First-principles data

According to r2SCAN+rVV10, the C11b WSi2(110) / one sheet of graphene / C11b WSi2(110) junction (bottom→top, matched at 4:13:4 surface cells, ≤ 1.2% strain, relative twists 16° then 16° between adjacent close-packed rows, zigzag edge direction of the sheet) (remark: an idealized interface; a lower structure may exist) has a net Bader charge per area of the lower WSi2 of 0.4 e/nm², a net Bader charge per area of the graphene of -0.8 e/nm² and a net Bader charge per area of the upper WSi2 of 0.4 e/nm². At the DFT-r2SCAN level, the C11b WSi2(110) / about 10 Å of melt-quenched TiN / C11b WSi2(110) junction (lowest-E of 3 small models, layers in order from the bottom up, parallel close-packed rows) (remark: a learned potential made the glass) shows a net Bader charge per area of the lower WSi2 of -1.1 e/nm², a net Bader charge per area of the TiN of 2.3 e/nm² and a net Bader charge per area of the upper WSi2 of -1.2 e/nm².